Computed values

Compound	Space group	Functional	Electronic density of states near the Fermi level (within about 0.2 eV) [states/eV per atom]
CoAuSn8	C222	DFT (PBEsol)	0.416